Crystal, Symmetry, Case, Method, Remark, Result
GaCrMgS₄, Imma, -, DFT (r2SCAN), -, maximum site-projected spin moment 2.887 Bohr magnetons
ordered In₀.₂₅Al₀.₇₅As(112̄0) surface, P3m1, 6.1 Å thick, DFT-PBEsol, -, EA 4.49 eV
CeNiSb2, P4/nmm, -, SevenNet-0 (machine-learned potential), -, atomic volume 23.0 A^3/atom
Al₃GaIn₂As₆, P1, "Si substitutional on Ga, 1/4 substitution", DFT (LDA), doubtful: it includes the strain energy of another functional's geometry, energy of substitution 1.22 eV
AgRbBr₃, I4/m, "neutral interstitial O, supercell of 30 atoms", DFT (r2SCAN), -, electronic density of states near the Fermi level (within about 0.4 eV) 0.262 states/eV per atom
PbCd3SSe3, Pmm2, -, DFT (r2SCAN), -, a-axis length 4.341 Å; lattice parameter b 9.091 Å; lattice parameter c 6.139 Å
MnY₂S₄, Cmc2₁, "O substitutional on S (site 4 of 4), 1/16 substitution", hybrid DFT (HSE06), not the ground state, energy of substitution -1.77 eV
Ga₂Os, Fddd, "Al substitutional on Ga, 1/24 substitution", hybrid DFT (HSE06), -, energy of substitution -0.64 eV
D03-ordered triiron aluminide, -, "Pt substitutional on Fe (next to 4 Al and 4 Fe), 8.33% Pt-doped", DFT (r2SCAN), -, a-axis length 5.826 Å; mean dopant-site bond length (CN = 8) 2.578 Å; atomic volume change ΔΩ/Ω0 2.275 %
TaCa₃N₃, Cmcm, "neutral interstitial Ta, 28-atom supercell, referenced to the pure elements", vdW-DF3-opt1, doubtful: it includes the strain energy of another functional's geometry, E_f 4.91 eV
TaBa₂S₂Se₂, I4/mmm, "neutral missing Se atom, 35-atom supercell, referenced to the pure elements", DFT-PBEsol, -, E_f 2.93 eV
Ge₆TeSe₅, Cm, -, HSE06@PBE, -, calculated maximum bandgap in the neighbourhood of the Fermi energy 0.692 eV; calculated HOMO-LUMO energy gap ΔEHL 0.692 eV
Al₂In₃AsSb₄, Imm2, "neutral missing Sb atom (site 3 of 4), 30-atom supercell, referenced to the pure elements", r2SCAN+D4, doubtful: it includes the strain energy of another functional's geometry, E_f 4.02 eV
ordered Cs₀.₃₇₅Na₀.₆₂₅Te, Cm, -, DFT-PBEsol, "doubtful: the cells may differ in a second way, such as a distortion that only some of them made, so their differences needn't come from the stated change", hole effective mass (harmonic mean over directions) 0.578 m0
Co2Pd4Ni5, C2/m, -, hybrid DFT (HSE06), -, maximum site-projected spin moment 2.386 Bohr magnetons
Bi₄Hf₅(0 0 1) surface, I4/m, 5.7 Å thick, r2SCAN+D3(BJ), -, electronic density of states near the Fermi level (within about 0.2 eV) 0.913 states/eV per atom
Cs2CrHg2Br4, I4/mmm, "Cd substituting for Hg, 1 in 8", PBEsol0, -, calculated maximum bandgap in the neighbourhood of the Fermi energy 2.185 eV; calculated HOMO-LUMO energy gap ΔEHL 2.185 eV; total magnetic moment per cell 16 Bohr magnetons; maximum site-projected spin moment 3.639 Bohr magnetons
Bi₂MgBa₂, C2/c, "Na substitutional on Mg, 1/6 substitution", DFT (LDA), doubtful: it includes the strain energy of another functional's geometry, energy of substitution 0.63 eV
Ga₂Pd₃Mg₃(0 0 1) surface, Cmcm, 13.1 Å thick, DFT (r2SCAN), -, vacuum work function 4.34 eV
AuAsTe, P21/c, "(100) surface, 12.3 Å film", hybrid DFT (HSE06), doubtful: it includes the strain energy of another functional's geometry, γ_surf 0.32 J/m²
Ga₃Zn₈Sr₃, P1̄, "neutral missing Ga atom (5-fold site), supercell of 28 atoms", r2SCAN+D4, -, electronic density of states near the Fermi level (within about 0.4 eV) 0.373 states/eV per atom
TiSnS2Se2, Cm, -, HISS, "doubtful: the average over energy may be far from the value at the Fermi level itself, and can even change the other way", electronic density of states near the Fermi level (within about 0.4 eV) 0.030 states/eV per atom
ordered Cd₀.₂₅Zn₀.₇₅O, Pm, "neutral missing Zn atom (site 2 of 6), 32-atom supercell, referenced to the pure elements", SOGGA, doubtful: it includes the strain energy of another functional's geometry, E_f 5.27 eV
Ge₉Si₅, Cm, "neutral missing Ge atom (site 1 of 9), 42-atom cell, Si-rich growth conditions", DFT-PBEsol, -, E_f 2.62 eV